Simulation summary

EAM (force field) predicts that Pt5CoFe (space group R3m) has a shear modulus (Hill average) of 69.24 GPa, a Young's modulus (Hill average) of 190.1 GPa, an elastic constant C11 of 373.8 GPa, an elastic constant C12 of 213.9 GPa, an elastic constant C13 of 183.6 GPa and an elastic constant C33 of 341.3 GPa.

MACE-MPA-0 (machine-learned potential) predicts that AlAuMg2Te4 (space group I-42m) (fixed Mg2AgAlTe4 cell) has a shear modulus (Hill average) of 11.94 GPa, a Young's modulus (Hill average) of 32.50 GPa, an elastic constant C11 of 49.43 GPa, an elastic constant C12 of 31.62 GPa, an elastic constant C13 of 34.98 GPa and an elastic constant C33 of 49.42 GPa.

r²SCAN gives Mn8Ir (space group I4/mmm) (fixed IrNi8 cell) a shear modulus (Hill average) of 148.1 GPa, a Young's modulus (Hill average) of 381.4 GPa, an elastic constant C11 of 542.3 GPa, an elastic constant C12 of 131.0 GPa, an elastic constant C13 of 229.2 GPa and an elastic constant C33 of 428.9 GPa.

MACE-MPA-0 (machine-learned potential) predicts that Ta2TiSiC4 (space group P3m1) (P3m1 order with 30% unlike pairs) has a shear modulus (Hill average) of 61.12 GPa, a Young's modulus (Hill average) of 164.1 GPa, an elastic constant C11 of 268.1 GPa, an elastic constant C12 of 128.2 GPa, an elastic constant C13 of 124.9 GPa and an elastic constant C33 of 265.8 GPa.

MACE-MPA-0+D3(BJ) (machine-learned potential) gives ordered CuBS0.5Se1.5 (space group P1) a shear modulus (Hill average) of 37.13 GPa, a Young's modulus (Hill average) of 99.29 GPa, a highest zone-centre vibration of the computed cell of 572.9 cm⁻¹, an energy relative to the C2 order with 50% unlike pairs of 3.156 meV/atom, a Poisson's ratio (Hill average) of 0.337 and a longitudinal speed of sound in a polycrystal of 5.310 km/s.

SevenNet-0+D3(BJ) (machine-learned potential) gives Ga4BAs2Sb3 (space group Imm2) a shear modulus (Hill average) of 18.62 GPa, a Young's modulus (Hill average) of 50.61 GPa, a Poisson's ratio (Hill average) of 0.359, a Vickers hardness (empirical estimate) of 2.812 GPa, a longitudinal speed of sound in a polycrystal of 3.846 km/s and a transverse speed of sound in a polycrystal of 1.805 km/s.

GGA-PBEsol predicts that Ni2Y2O7 (space group Fd-3m) has a shear modulus (Hill average) of 106.9 GPa, a Young's modulus (Hill average) of 273.1 GPa, an elastic constant C11 of 327.4 GPa, an elastic constant C12 of 142.9 GPa and an elastic constant C44 of 117.9 GPa.

PET-OMat-S (machine-learned potential) predicts that SnNiFe (space group F-43m) has a shear modulus (Hill average) of 32.08 GPa, a Young's modulus (Hill average) of 87.76 GPa, an elastic constant C11 of 154.6 GPa, an elastic constant C12 of 88.72 GPa, an elastic constant C44 of 31.52 GPa and a Poisson's ratio (Hill average) of 0.368.

PET-OMat-S (machine-learned potential) predicts that CuCo7Ta3W (space group P3m1) has a shear modulus (Hill average) of 87.33 GPa, a Young's modulus (Hill average) of 231.2 GPa, an elastic constant C11 of 370.3 GPa, an elastic constant C12 of 141.8 GPa, an elastic constant C13 of 146.2 GPa and an elastic constant C33 of 359.9 GPa.

MACE-MPA-0 (machine-learned potential) predicts that AgCo6 (space group C2/m) has a shear modulus (Hill average) of 65.92 GPa, a Young's modulus (Hill average) of 174.3 GPa, a Poisson's ratio (Hill average) of 0.322, a longitudinal speed of sound in a polycrystal of 5.254 km/s, a transverse speed of sound in a polycrystal of 2.692 km/s and an elastic Debye temperature of 391.7 K.

EAM (force field) gives Ti4FeCo3 (space group I4/mmm) (I4/mmm order with 50% unlike pairs) a shear modulus (Hill average) of 37.08 GPa, a Young's modulus (Hill average) of 101.8 GPa, a highest zone-centre vibration of the computed cell of 307.7 cm⁻¹, an energy relative to the P4/mmm order of -4.198 meV/atom, a Poisson's ratio (Hill average) of 0.372 and a longitudinal speed of sound in a polycrystal of 5.406 km/s.

N12 gives AgNaSe (space group Cmme) a shear modulus (Hill average) of 5.45 GPa, a Young's modulus (Hill average) of 15.21 GPa, a Poisson's ratio (Hill average) of 0.395, a longitudinal speed of sound in a polycrystal of 2.712 km/s and a transverse speed of sound in a polycrystal of 1.129 km/s.